Sn2Ni5 (space group P4/mmm) was studied in MACE-MPA-0 (machine-learned potential), where its Hill-averaged shear modulus G_H equals 48.02 GPa, its VRH Young's modulus equals 129.0 GPa, its second-order elastic constant C11 equals 169.2 GPa, its second-order elastic constant C12 equals 121.9 GPa, its second-order elastic constant C13 equals 118.0 GPa and its second-order elastic constant C33 equals 183.2 GPa. Within MACE-MPA-0 (machine-learned potential), Bi2Sr4S (space group I4/mmm) is found to have a Hill-averaged shear modulus G_H of 10.49 GPa, a VRH Young's modulus of 27.71 GPa, a second-order elastic constant C11 of 59.77 GPa, a second-order elastic constant C12 of 4.50 GPa, a second-order elastic constant C13 of 11.40 GPa and a second-order elastic constant C33 of 58.76 GPa. CaB4O7 (space group Cmcm) was studied in SevenNet-0 (machine-learned potential), where its Hill-averaged shear modulus G_H equals 95.72 GPa, its VRH Young's modulus equals 243.5 GPa, its ν_VRH equals 0.272, its longitudinal wave velocity of the polycrystalline aggregate equals 9.784 km s⁻¹, its polycrystalline transverse sound velocity equals 5.475 km s⁻¹ and its Debye temperature Θ_D from the average sound velocity equals 890.3 K. Within PET-OMat-S (machine-learned potential), Cu2LuMg (space group Fm-3m) is found to have a Hill-averaged shear modulus G_H of 23.59 GPa, a VRH Young's modulus of 63.63 GPa, a second-order elastic constant C11 of 95.47 GPa, a second-order elastic constant C12 of 57.43 GPa, a second-order elastic constant C44 of 27.24 GPa and a ν_VRH of 0.349. GaInCu2Se4 (space group I-4) was studied in PET-OMAD-S (machine-learned potential), where its Hill-averaged shear modulus G_H equals 8.52 GPa, its VRH Young's modulus equals 22.86 GPa, its second-order elastic constant C11 equals 42.46 GPa, its second-order elastic constant C12 equals 32.20 GPa, its second-order elastic constant C13 equals 12.10 GPa and its second-order elastic constant C33 equals 30.89 GPa. Sn2CuAg2Pt (space group Immm) was studied in SevenNet-l3i5 (machine-learned potential), where its Hill-averaged shear modulus G_H equals 11.29 GPa, its VRH Young's modulus equals 32.27 GPa, its ν_VRH equals 0.430, its longitudinal wave velocity of the polycrystalline aggregate equals 2.999 km s⁻¹, its polycrystalline transverse sound velocity equals 1.053 km s⁻¹ and its Debye temperature Θ_D from the average sound velocity equals 132.7 K. V2Sc7Te2 (space group Imm2) was studied in PET-OMat-S (machine-learned potential), where its Hill-averaged shear modulus G_H equals 28.89 GPa, its VRH Young's modulus equals 75.02 GPa, its ν_VRH equals 0.298, its longitudinal wave velocity of the polycrystalline aggregate equals 4.763 km s⁻¹, its polycrystalline transverse sound velocity equals 2.553 km s⁻¹ and its Debye temperature Θ_D from the average sound velocity equals 299.0 K. CuAg8 (space group C2/m) was studied in EAM (force field), where its Hill-averaged shear modulus G_H equals 30.41 GPa, its VRH Young's modulus equals 83.45 GPa, its ν_VRH equals 0.372, its longitudinal wave velocity of the polycrystalline aggregate equals 3.803 km s⁻¹, its polycrystalline transverse sound velocity equals 1.715 km s⁻¹ and its Debye temperature Θ_D from the average sound velocity equals 226.0 K.